Simulation summary

Mn2RhAuSb2 (space group P-4m2) was studied in LDA, where its magnetization M equals 1.33 Bohr magnetons per atom.
The point defect Zr(Sc) in Sc2Co3Ga (space group R-3m) (1 in every 8 substituted) was studied in PBEsol+U, where its density of electronic states g(E) within roughly 0.4 eV on either side of the Fermi level equals 1.222 states/eV per atom.